CdHg2Se3 (space group P3m1) / r2SCAN / lowest ω_opt(Γ) (< 0 if imaginary): 16.92 1/cm
ZrTe2 (space group P-3m1) / LDA / average DOS within approximately ±0.2 eV of the Fermi level: 0.337 states/eV per atom / avg. Fermi velocity v_F: 5.577 10⁵ m/s
tetragonal CuRu2 (space group I4/mcm, tetragonal) / PBE / average DOS within approximately ±0.2 eV of the Fermi level: 1.103 states/eV per atom
orthorhombic TaPb2ScO6 (space group Pmm2, orthorhombic) / PBEsol (remark: doubtful) / m_h* (harmonic average over directions): 0.690 mₑ
hexagonal BN (space group P-6m2, hexagonal), +3% biaxial strain in the (0001) plane / rev-vdW-DF2 / lowest ω_opt(Γ) (< 0 if imaginary): 58.79 1/cm
CrTiMoN3 (space group P3m1) / MACE-MPA-0 (machine-learned potential) / lowest ω_opt(Γ) (< 0 if imaginary): 46.12 1/cm
tetragonal Ga6PdAg (space group P4/mmm, tetragonal) / r2SCAN (remark: doubtful) / average DOS within approximately ±0.2 eV of the Fermi level: 0.288 states/eV per atom
monoclinic Ni3IrGeSi3 (space group Pm, monoclinic), +0.75% biaxial strain in the (001) plane / PBEsol / cell parameter a: 5.265 Å / b lattice parameter: 3.416 Å / unit-cell parameter c: 5.761 Å / D_calc: 8.418 g cm⁻³ / nearest-neighbor distance averaged over all atoms: 2.323 Å / minimum first-shell distance around Ge: 2.316 Å
trigonal Al2PAs (space group P3m1, trigonal), +2% uniaxial strain along [0001] / GFN1-xTB (tight binding) / ΔE vs. the undeformed cell: 2.916 meV atom⁻¹ / σ_uniaxial (tensile > 0): 2.161 GPa
MgAgAs-type NiErSb, -2.25% biaxial strain in the (001) plane / RPBE / avg. Fermi velocity v_F: 0.516 10⁵ m/s / maximum local spin moment: 2.849 μB
monoclinic Ru3OsAs8 (space group C2/m, monoclinic), on the lattice of OsRu3P8 / GLLB-SC / computed energy band gap: 0.46 eV
monoclinic NiIrRu2 (space group P2/m, monoclinic), at 20 GPa / PBE / average volume per atom: 12.6 Å^3/atom